Computed values

compound, symmetry, theory, result, experimental value
witherite (BaCO3), Pnma, DFT (PBE), density ρ 4.06 g/cm^3; formation energy with respect to competing phases 37 meV per atom; atomisation energy per atom 6.07 eV/atom, density = 4.2865 g/cm³ (witherite)
Ag2PbGeS4, Pmn21, DFT (r2SCAN), density ρ 5.35 g/cm^3; formation energy with respect to competing phases 12 meV per atom; atomisation energy per atom 3.42 eV/atom, -
Cr2O5, "C2/c, #15", DFT (r2SCAN), density ρ 3.51 g/cm^3; atomisation energy per atom 4.89 eV/atom; DOS at EF 0.065 per eV per atom, -
CrNbO4, "Cmmm, #65", r2SCAN+U, density ρ 5.33 g/cm^3, -
ScZrP2, "R-3m, #166", DFT (r2SCAN), density ρ 4.43 g/cm^3; atomisation energy per atom 5.75 eV/atom; DOS at EF 0.384 per eV per atom, -
PbCl3, "R-3, #148", DFT (PBE), density ρ 4.15 g/cm^3; formation energy with respect to competing phases 57 meV per atom; atomisation energy per atom 2.65 eV/atom, -
Cr2Ru2Ge, R-3m, DFT (PBEsol), density ρ 9.93 g/cm^3; DOS at EF 0.30 per eV per atom, -
ZnBeGe2N4, I-4, r2SCAN+rVV10, density ρ 5.62 g/cm^3; formation energy with respect to competing phases 37 meV per atom; atomisation energy per atom 4.68 eV/atom, -
Bi2ZnO4, Cmmm, optB86b-vdW, density ρ 8.31 g/cm^3; formation energy with respect to competing phases 214 meV per atom; DOS at EF 0.05 per eV per atom, -
NaLiBe2N2, "I4/mcm, #140", r2SCAN+rVV10, density ρ 2.18 g/cm^3; formation energy with respect to competing phases 149 meV per atom; atomisation energy per atom 4.10 eV/atom, -
LaRuSi, "P4/nmm, #129", optB86b-vdW, density ρ 7.05 g/cm^3; formation energy with respect to competing phases -34 meV per atom; DOS at EF 0.75 per eV per atom, -
2H-BaNiO3, P63/mmc, r2SCAN+U, density ρ 6.13 g/cm^3; formation energy with respect to competing phases -70 meV per atom, -
Ba3CeSe7, "Imm2, #44", r2SCAN+rVV10, density ρ 5.39 g/cm^3; formation energy with respect to competing phases -2 meV per atom; atomisation energy per atom 4.58 eV/atom, -
LaNi2Al3, "P6/mmm, #191", DFT (r2SCAN), density ρ 5.55 g/cm^3; atomisation energy per atom 4.60 eV/atom; DOS at EF 0.601 per eV per atom, -
Na2CdH4, Fddd, DFT (r2SCAN), density ρ 2.69 g/cm^3; formation energy with respect to competing phases 19 meV per atom; atomisation energy per atom 1.94 eV/atom, -
Fe5Co3, "Im-3m, #229", DFT (r2SCAN), density ρ 8.30 g/cm^3; formation energy with respect to competing phases -1 meV per atom; atomisation energy per atom 4.87 eV/atom; DOS at EF 0.24 per eV per atom, -
TcO(SO4), "C2/c, #15", DFT (r2SCAN), density ρ 3.97 g/cm^3; formation energy with respect to competing phases 25 meV per atom; atomisation energy per atom 4.76 eV/atom, -
KBa3CuO4, I4mm, DFT (PBE), density ρ 5.08 g/cm^3; formation energy with respect to competing phases 7 meV per atom; atomisation energy per atom 4.50 eV/atom, -
Ca4SeS3, "P2/c, #13", r2SCAN+rVV10, density ρ 2.95 g/cm^3; formation energy with respect to competing phases 7 meV per atom; atomisation energy per atom 5.04 eV/atom, -
Ag6ZrF14, "C2/m, #12", DFT (r2SCAN), density ρ 5.02 g/cm^3; formation energy with respect to competing phases 47 meV per atom; atomisation energy per atom 3.59 eV/atom, -
Ni4MnO5, "I4/m, #87", r2SCAN+U, density ρ 6.47 g/cm^3; formation energy with respect to competing phases 12 meV per atom, -
RbCrH2O, "R-3m, #166", DFT (r2SCAN), density ρ 3.89 g/cm^3; atomisation energy per atom 3.29 eV/atom, -
Na2MnCoP2, "P4/nmm, #129", DFT (r2SCAN), density ρ 3.60 g/cm^3; formation energy with respect to competing phases 10 meV per atom; atomisation energy per atom 3.41 eV/atom; DOS at EF 0.16 per eV per atom, -
LiTaO2F2, "P4/nmm, #129", r2SCAN+rVV10, density ρ 6.52 g/cm^3; formation energy with respect to competing phases 68 meV per atom; atomisation energy per atom 6.10 eV/atom, -
Li3Be2O2F3, "P-3m1, #164", DFT (r2SCAN), density ρ 2.86 g/cm^3; formation energy with respect to competing phases 43 meV per atom; atomisation energy per atom 5.12 eV/atom, -
K3CoCl5, "P4/mmm, #123", r2SCAN+rVV10, density ρ 2.74 g/cm^3; atomisation energy per atom 3.43 eV/atom, -
RbHgNbF6, "F-43m, #216", DFT (r2SCAN), density ρ 3.76 g/cm^3; formation energy with respect to competing phases 59 meV per atom; atomisation energy per atom 4.41 eV/atom, -
SmZn2Al2, I4/mmm, DFT (r2SCAN), density ρ 5.98 g/cm^3; formation energy with respect to competing phases -51 meV per atom; DOS at EF 0.27 per eV per atom, -
HgB2O4, C2/c, DFT (r2SCAN), density ρ 5.90 g/cm^3; atomisation energy per atom 5.38 eV/atom, -
Ba2TaO3N, "Pnma, #62", DFT (r2SCAN), density ρ 6.34 g/cm^3; formation energy with respect to competing phases 97 meV per atom; atomisation energy per atom 6.27 eV/atom, -
LiCa2Si2, "P4/mbm, #127", DFT (r2SCAN), density ρ 2.01 g/cm^3; formation energy with respect to competing phases 88 meV per atom; atomisation energy per atom 3.45 eV/atom; DOS at EF 0.29 per eV per atom, -
Tl2Cu2O3, C2/m, r2SCAN+rVV10, density ρ 8.40 g/cm^3; atomisation energy per atom 3.79 eV/atom, -